- 4H-SiC in P63mc, Si on C's site next to a vacancy of C, on the hexagonal site of C and the quasi-cubic site of C, net spin 1 μB at charge +1 and 0 μB at charge 0, in a metastable form at charge +1: DFT-HSE06 (remark: such values missed their lab check) reorganisation energy λ for q = +1, starting at the q = 0 equilibrium geometry 0.55 eV, Huang–Rhys factor for lattice relaxation after the charge-state change 0 → +1, evaluated in charge state +1 14, effective mode energy in charge state +1, one-dimensional +1/0 configuration coordinate 34 meV, reorganisation energy λ for q = 0, starting at the q = +1 equilibrium geometry 0.58 eV, Huang–Rhys factor for lattice relaxation after the charge-state change +1 → 0, evaluated in charge state 0 14, effective mode energy in charge state 0, one-dimensional +1/0 configuration coordinate 38 meV
- clean ZrN(100) surface, ordered monolayer of the thiol C10H5F17S (R-SH → RS* + ½ H2, R = 1H,1H,2H,2H-perfluorodecyl), areal density 3.82 nm⁻², 2-molecule supercell: rev-vdW-DF2 (remark: this kind of calculation missed its lab check) film thickness from the topmost atom of the uncoated substrate to the topmost atom of the monolayer, ignoring hydrogen 15.3 angstrom
- gas-phase dissociative ionization e⁻ + V(OH)(OEt)3 → V(OH)(OEt)2 + OEt⁺ (rearranged) + 2 e⁻: r2SCAN-D4//ωB97X-D3(BJ) (remark: not checked against measurements) thermochemical threshold at 0 K 10.10 eV
- TiSi2 in Fddd, cadmium replacing silicon (Cd_{Si}): optB86b-vdW on r2SCAN geometries (remark: not checked against measurements) dissolution energy of Cd with elemental bulk Cd and Si as reference states 2.20 eV
- amorphous multicomponent oxide with In, Ga and Zn cations in a mole ratio of 1:4:1, Ga atom (neighbours O at 1.82, 1.84, 1.96, 2.07 and 2.26 Å; nearest metal Zn at 2.97 Å; 2.34 Å from the defect) at interstitial H (charge +1; as a hydroxyl; nearest metals Ga at 2.3 Å, Zn at 2.4 Å, Zn at 2.4 Å, Ga at 2.7 Å and Ga at 3.0 Å): LAK on r2SCAN geometries (remark: such values missed their lab check; a learned potential made the glass) NQCC C_Q for Ga-71 -38.5 MHz, electric-field-gradient (EFG) asymmetry η 0.09
- Si, tellurium-carbon pair (Te_{Si}–C_{Si}), total magnetic moment 1 μB for q = +1 and 0 μB for q = 0: DFT-r2SCAN (remark: from an extrapolated curve; such barriers missed their lab check, and real ones can be far lower) classical thermal barrier for electron capture from the 1D configuration-coordinate model, starting charge state +1 0.61 eV
- clean (111) surface of rhodium, surface Rh atom (bonded to H and 9 Rh; level with the adsorbate-free surface's top heavy atom; one of 2 alike) beside reacted MeSH (split into CH3S (on Rh) and H (on Rh)), surface coverage 1.01 nm⁻²: r2SCAN+rVV10 (remark: other products may be lower) d(Rh–H) 1.85 angstrom, shortest Rh-Rh bond distance 2.64 angstrom, Rh-Rh bond length (max) 2.74 angstrom
- protolytic equilibrium [La(C2H5O7P2)(H2O)5] ⇌ [La(C2H4O7P2)(H2O)5]⁻ + H⁺ in aqueous medium, ligand, in any protonation state: 1-hydroxyethane-1,1-diphosphonate: PBE0-D3(BJ)/SMD//B3LYP-D4 with no outer waters and a literature proton hydration energy (remark: the same calculation in ωB97M-V/SMD missed its lab check; the method's mean absolute error on like measurements is 4.1 log units) −log₁₀ Ka (T = 25 °C) 11.9
- bare In0.5Ga0.5As(110), Mo atom (bonded to 2 O and 2 Cl, and to As of the surface) of intact adsorbed MoO2Cl2, coverage 0.69 per nm²: PBEsol ΔSCF on r2SCAN+rVV10 geometries (remark: not checked against measurements; the alloy is an ordered stand-in; less sure, as electrons probably drifted into a level that the hole pulls down; less sure for a transition metal in a compound) Mo 3d5/2 core-level shift relative to Mo bonded to 2 O and 2 Cl in gas-phase MoO2Cl2 -3.62 eV
- SnSSe/HfSe2 heterobilayer (SnSSe on top, ordered S-Sn-Se from the bottom) under interlayer sliding from AbC AcB to AbC BaC stacking, sites labeled bottom to top, uppercase for anions and lowercase for cations, strained to the same lattice parameter: DFT (LDA) (remark: not checked against measurements) a-axis lattice constant 3.685 angstrom
- hydroxylated monoclinic ZrO2(-111), with 2.3 terminal OH, 2.3 bridging OH and 2.3 H2O per nm², reaction O-H* + ZnEt2 → O-ZnEt* + C2H6 (first ligand exchange), 1.33 nm² cell: HSE06-D3(BJ)//r2SCAN+rVV10 (remark: r2SCAN+rVV10 missed its lab check on barriers; other bonds change too) activation energy with respect to the adsorbed reactant 0.54 eV, apparent activation energy (TS relative to the separated reactants) -0.54 eV, reverse reaction barrier relative to the adsorbed product state 1.15 eV, energetic span of the reaction path, desorption included (largest rise from any state to a later one) 0.54 eV
- Ir(111), with a quarter layer of O in fcc hollows (2×2), surface Ir atom (bonded to 9 Ir, and to Cl of the adsorbate; 1.3 Å below the adsorbate-free surface's top heavy atom; one of 3 alike) beside reacted MoOCl4 (split into Cl3MoO (on Ir and O) and Cl (on Ir)), coverage 0.98 per nm²: RPBE ΔSCF on r2SCAN+rVV10 geometries (remark: its lab check passed, but had no case like this; other products may be lower) Ir 4f7/2 binding energy (referenced to the Fermi level, calibrated to one measured line) 60.55 eV, Ir 4f7/2 chemical shift referenced to the substrate's own Ir 4f7/2 line -0.26 eV
- the gas-phase reaction MoO2Br2 + SiCl(OSiH3)3 → MoO(OSi(OSiH3)3)Br2Cl, second reactant: a molecular model of a chloride; surface modeled: silica: transition-state theory with Eckart tunneling on ωB97M-V//ωB97X-D3(BJ) (remark: not checked against measurements; another of the model's groups binds in the highest saddle, which may lie too low) log10 of the bimolecular rate constant in cm³/(molecule·s) at 100 °C (high-pressure limit) -29.2, log10 of the bimolecular rate constant in cm³/(molecule·s) at 200 °C (high-pressure limit) -26.7, log10 of the bimolecular rate constant in cm³/(molecule·s) at 300 °C (high-pressure limit) -25.1, log10 of the bimolecular rate constant in cm³/(molecule·s) at 400 °C (high-pressure limit) -23.8
- protolytic ligand exchange Ir(acac)(cod) + H2O2 → Ir(OOH)(cod) + Hacac in the gas phase, Hacac: acetylacetone (enol), acac: acetylacetonate, cod: 1,5-cyclooctadiene: ωB97X-D3(BJ) (remark: a species has a lower, rearranged form; a species is a high-lying singlet, not what would really form) d(Ir–O) of the new bond in the first product 1.98 angstrom, Ir-O Mayer BO (bond formed, product 1) 0.90, q_Hirshfeld(Ir) in product 1 0.21 e
- wurtzite AlN in P63mc, Pd on Al's site, charge -1, spin 1, about Cs symmetry, nucleus: Al with 4 N at 1.89 to 1.91 Å, 4.94 Å from the atom with the most spin: DFT-HSE06 aluminum-27 nuclear quadrupole coupling eQV_zz/h 1.41 MHz, EFG asymmetry (Vxx − Vyy)/Vzz 0.07, spin-up minus spin-down electron count in the atom's Voronoi cell 0.005 electrons, Ns↑ − Ns↓ in the atom's PAW sphere 0.001 electrons, l = 1 component of the spin population in the atom's PAW sphere 0.002 electrons, Nd↑ − Nd↓ in the atom's PAW sphere 0.001 electrons
- Ni2Si in Pnma, substitutional O (O_Ni) in the off-centre configuration, 4c nickel site, first neighbor a silicon atom 2.29 Å away: DFT-r2SCAN (remark: not checked against measurements) E_f − E_f,min for O sites, Ni-rich limit bounded by zero native defect formation energy 0.58 eV